Simulation summary

DFT (PBEsol) gives Ir at an Ru lattice site, (0001)⟨11-20⟩ edge dislocation, in ruthenium metal [P6₃/mmc, #194] (Burgers vector 1/3⟨11-20⟩, line along ⟨1-100⟩, glide plane (0001), one defect per 9.3 Å of line) a distance between Ir and its closest neighboring atom in the bulk of 2.64 Å and a Löwdin atomic charge on Ir (bulk) of 0.27 e.

DFT (r2SCAN) predicts that an extra Ir atom in amorphous Si3N4 (charge +2, mean over cells' lowest sites) (remark: this method missed its lab check; a learned potential made the glass; the guest binds to a flaw of the glass in some cells) has a shortest Ir–X distance (X = any atom) of 1.98 Å.

DFT (r2SCAN) predicts that an added Ir atom in a-Al₂O₃ (charge -1, mean over cells' lowest sites) (remark: this method missed its lab check; a learned potential made the glass) has a shortest Ir–X distance (X = any atom) of 2.07 Å.

DFT (r2SCAN) gives an extra Ir atom in hydrogenated amorphous silicon carbonitride (SiCN:H) with 39% H (charge +1, mean over cells' lowest sites) (remark: this method missed its lab check; the glass is a bond-switching model) a shortest Ir–X distance (X = any atom) of 1.60 Å.

DFT (r2SCAN) gives an extra Ir atom in amorphous HfO2 (charge +2, mean over cells' lowest sites) (remark: this method missed its lab check; a learned potential made the glass) a shortest Ir–X distance (X = any atom) of 1.97 Å.

DFT (r2SCAN) predicts that an extra Ir atom in amorphous HfSiO4 (charge +1, mean over cells' lowest sites) (remark: this method missed its lab check; a learned potential made the glass) has a shortest Ir–X distance (X = any atom) of 2.01 Å.